{"formula": "CH3N(CH2)CH2(a) → CH3N(CH)CH2(a) + H(a) on the Al-terminated (100) face of RuAl", "xc": "r2SCAN+rVV10//rev-vdW-DF2", "remark": "the same calculation in rev-vdW-DF2 missed its lab check", "activation barrier relative to the adsorbed reactant [eV]": 1.32}
{"formula": "aqueous cleavage of the Ge-Si bond of Ge(OSiH3)3-SiH3 (a cluster model of SiGe under its native oxide) by F⁻", "case": "3 additional explicit water molecules, 1 M etchant, associative mechanism", "xc": "ωB97M-V/SMD//B3LYP-D4", "remark": "this method missed its lab check; B3LYP-D4 and ωB97M-V disagree, so the saddle may be misplaced; ωB97M-V's barriers for Ge and SiGe are far above those from measured etch rates", "gas-phase electronic energy term in the Gibbs free energy barrier ΔG‡ at 25 °C [kJ/mol]": 10.9, "continuum solvation correction ΔΔG_solv to the free-energy barrier at 25 °C [kJ/mol]": 74.2, "ZPE contribution to ΔG‡ at 25 °C [kJ/mol]": 8.3, "finite-temperature enthalpy correction to the Gibbs free energy barrier (without ZPVE) at 25 °C [kJ/mol]": -6.3, "activation entropy term −TΔS‡ at 25 °C [kJ/mol]": 72.8}
{"formula": "β-Si3N4(0001) with 6.0 OH and 6.0 NH per nm²", "case": "inhibitor layer of bis(dimethylamino)dimethylsilane (bound by SiMe2(NMe2)2 + H* → SiC4H12N* + C2H7N), 1.50 nm² cell, 0.7 molecules per nm²", "xc": "r2SCAN+rVV10", "remark": "one edge is a state of the slab's back; the slab has a lower form", "top of the occupied states of the slab on the absolute (vacuum) energy scale [eV]": -5.87, "vacuum-referenced conduction band minimum (CBM) of the slab [eV]": -1.19}
{"formula": "O-site vacancy in amorphous quaternary In–Ga–Zn–O, In:Ga:Zn = 4:1:1", "case": "averaged across sites", "xc": "DD-PBE0 + transition-state theory with r2SCAN prefactors", "remark": "a learned potential made the glass; not checked against measurements; only 7 of 28 sites gave a value; in r2SCAN it would probably ionise first at most sites; a larger cell would probably lower r2SCAN's barrier at most sites", "base-10 logarithm of the transition-state-theory rate (per second) for the lowest-barrier vacancy hop, q = 0, 100 °C": -6.1, "base-10 logarithm of the transition-state-theory rate (per second) for the lowest-barrier vacancy hop, q = 0, 250 °C": -0.6, "base-10 logarithm of the transition-state-theory rate (per second) for the lowest-barrier vacancy hop, q = 0, 400 °C": 2.5}
{"formula": "an isolated pair of neutral Kr atoms", "case": "lowest electronic state found, relative to the separate atoms", "xc": "scalar-relativistic Hartree-Fock", "remark": "the same calculation in r2SCAN missed its lab check on noble gases' repulsion below 80 eV", "pair interaction energy at an interatomic distance of 3.5 Å [eV]": 0.093, "pair interaction energy at an interatomic distance of 3.75 Å [eV]": 0.041}
{"formula": "third transition state in the aqueous cleavage of the Si-Si bond of Si(OH)-Si under the dimer of a nine-atom cage cut from Si(100) and capped with H (a cluster model of silicon) by HF", "case": "3 further explicit waters, etchant at 1 mol/L, associative path; at this point: 2 H transfers", "xc": "ωB97M-V/SMD//B3LYP-D4", "IAO charge on the central Si atom [e]": 1.16, "q_IAO(leaving Si) [e]": -0.14}
{"formula": "the gas-phase dissociative electron attachment e⁻ + SnO → Sn + O⁻", "xc": "PBE0-D3(BJ)//ωB97X-D3(BJ)", "remark": "not checked against measurements; an atom's spin-orbit lowering may be too small", "minimum energy thermochemically required for the reaction at 0 K [eV]": 3.77}
{"formula": "orthorhombic Ge1 Mg1 Ni1", "sg": "Pnma, orthorhombic", "case": "monocrystalline with (011) top facet, current flow along [100], zero surface specularity", "xc": "r2SCAN + a Boltzmann size-effect model", "remark": "not checked against measurements; its bulk resistivity comes from a calculation that missed its lab check", "ρ_film (5 nm, 295 K) [micro-ohm cm]": 60.0, "ρ_film (10 nm, 295 K) [micro-ohm cm]": 45.6, "ρ_film (20 nm, 295 K) [micro-ohm cm]": 37.9}
{"formula": "CH3CH(CH2)CH3(ads) on NiAl(110), mixed Al–Ni termination", "case": "supercell area of 0.94 nm²", "xc": "RPBE//rev-vdW-DF2", "remark": "not checked against measurements; the surface itself rearranges; at best metastable in rev-vdW-DF2; a forced packing, past saturation", "adsorbate formation energy averaged over the layer, 7.5 nm⁻², with chemical potentials set by CH4(g) and H2(g) [eV]": 6.66}
{"formula": "Ru(0001) with 8.9 F per nm² on its terrace", "case": "etch step *RuO + *F → RuOF(g) (the Ru is an adatom, and takes F from the terrace), 1.01 nm² cell", "xc": "rev-vdW-DF2//r2SCAN+rVV10", "remark": "not checked against measurements; its electronic state is in doubt; the initial surface has a lower form; the open-shell product is less sure", "energy change of reaction through to fully separated products [eV]": 3.17}
{"formula": "amorphous In-Ga-Zn oxide (In:Ga:Zn = 2:3:1)", "case": "In atom (bonded to 6 O; 2.52 Å from the defect) at an O vacancy (charge +2; the missing O was bonded to 2 In, 1 Ga and 1 Zn; nearest metals Ga at 1.7 Å, Zn at 2.1 Å, In at 2.4 Å, In at 2.5 Å and In at 3.5 Å)", "xc": "LAK on r2SCAN geometries", "remark": "such values missed their lab check, which had only other elements; a learned potential made the glass; includes a lasting rearrangement of the glass", "quadrupole coupling constant C_Q of ¹¹⁵In [MHz]": 116}
{"formula": "Al3Zr", "sg": "I4/mmm", "case": "randomly placed Al atoms on Zr sites, D023 structure, 2.9 per 100 lattice sites, or 12% of the Zr sites", "xc": "LDA on PBEsol geometries", "DOS at EF [states/(eV atom)]": 0.30}
{"formula": "K on Ti's site in amorphous Ti42C17N41", "case": "mean over sites", "xc": "RPBE on r2SCAN geometries", "remark": "not checked against measurements; a learned potential made the glass; some hops differ from the host atom's; only 1 site gave a value; sites were chosen for an easy hop of the host's atom", "Q − Q_self for the vacancy hop, with Ti as the self-diffusing atom (barrier difference less binding) [eV]": -1.00}
{"formula": "methylated silica glass (SiCOH) with three Si atoms per methyl group (simulation cell Si30C10O55H30)", "case": "reaction Si-O + NH3 → Si-NH2 + H-O of one molecule with one Si-O bond, lowest of all such bonds tested", "xc": "PBE0-D3(BJ) on r2SCAN+rVV10 geometries", "remark": "barely checked against measurements; the glass is a bond-switching model; probably about 0.2 eV too low, to judge by coupled cluster on molecules", "energy of the activated complex relative to the free gas and the bare glass [eV]": 0.56}
{"formula": "gaseous CrO2Br", "case": "name: bromodioxochromium", "xc": "ωB97M-V//ωB97X-D3(BJ)", "remark": "spin-contaminated", "contribution of chromium 3d atomic orbitals to the molecular orbital that loses an electron on vertical ionization [%]": 64, "contribution of oxygen 2p atomic orbitals to the molecular orbital that loses an electron on vertical ionization [%]": 22, "contribution of chromium 4s atomic orbitals to the molecular orbital that loses an electron on vertical ionization [%]": 6, "contribution of bromine 4p atomic orbitals to the molecular orbital that loses an electron on vertical ionization [%]": 5, "proportion of the orbital vacated on vertical ionisation lying outside the occupied shells of the free atoms [%]": 4, "RMS radius of the orbital vacated by vertical ionization [Å]": 1.2}
{"formula": "low-density amorphous InGaZnO4 (5.53 g/cm³)", "case": "O atom (bonded to 4 In; 3.14 Å from the defect) at interstitial H (charge +1; as a hydroxyl; nearest metals Zn at 2.4 Å, Ga at 2.5 Å, Ga at 2.5 Å, In at 2.6 Å and In at 3.0 Å)", "xc": "DFT-r2SCAN", "remark": "such values missed their lab check; a learned potential made the glass", "¹⁷O quadrupole coupling constant (C_Q) [MHz]": 2.48, "quadrupolar asymmetry": 0.53}